According to r²SCAN, Sr$_{9}$Cu$_{2}$Zn$_{4}$O$_{14}$ (C2/m, monoclinic) has a highest polar longitudinal frequency of 676 cm-1. According to r²SCAN, Pd$_{5}$InP (P4/mmm, tetragonal) has a rms displacement along one axis at 298 K (Pd) of 0.078 Å, a rms displacement along one axis at 298 K (In) of 0.078 Å and a rms displacement along one axis at 298 K (P) of 0.073 Å. According to r²SCAN+rVV10, Te2SO7 (Pmn21) has a calculated band gap of 3.62 eV. At the PBEsol + spin-orbit coupling level, hexagonal TaB$_{2}$ shows a plasma energy of 8.9 eV, a root mean square Fermi speed of 0.94 ×10⁶ m/s, a states of both spins at Fermi level of 0.31 per eV per atom, an electron phonon coupling lambda of 0.89, a transport electron phonon coupling of 0.85 and a phonon energy below which half of the transport coupling lies of 18 meV. At the r²SCAN+U and HSE06 level, LuCrO$_{4}$ (I4$_{1}$22, tetragonal) shows a largest shear thickness coupling k2 of 0.1 %, a largest clamped film e31f of 0.13 C/m² and a largest harvesting figure of 0.2 GPa. According to r²SCAN, Sr$_{3}$GeO$_{5}$ (I4cm, tetragonal) has a strongest Raman line of 788 cm-1, a strongest Raman line percent of area of 45, a strongest Raman line efficiency of 110 ×10⁻⁹ per cm per sr, a total Raman efficiency of 240 ×10⁻⁹ per cm per sr and a mean electronic permittivity of 3.41. According to r²SCAN+rVV10 and r²SCAN, MgMoO$_{4}$ (C2/c, monoclinic) has a strongest infrared line of 632 cm-1, a strongest infrared line's intensity of 1429 km/mol, a total infrared intensity of 4721 km/mol and a highest polar longitudinal frequency of 970 cm-1. According to r²SCAN, YCuSi (P6$_{3}$/mmc, hexagonal) has a plasma energy of 2.8 eV, a root mean square Fermi speed of 0.35 ×10⁶ m/s, a states of both spins at Fermi level of 0.46 per eV per atom, an electron phonon coupling lambda of 0.32, a transport electron phonon coupling of 0.35 and a phonon energy below which half of the transport coupling lies of 19 meV.